Calculated properties

| Formula | System | Method | Remark | Fermi level above the amorphous In$_2$O$_3$ VBM at which charge states +2 and 0 have equal formation energy [eV] |
|---|---|---|---|---|
| missing O atom near the interface of amorphous HfO$_2$ with amorphous In$_2$O$_3$ | at a depth of 5.0 Å in amorphous In$_2$O$_3$ from interface 1, 4-fold coordinated by In | HISS | one site in one model; one charge is only metastable; the glass itself may hold the carrier; the defect moves or rebonds away from this site; not converged with the cell's size; a lower structure may be missing; the same calculation in HSE06 missed its lab check | 3.95 |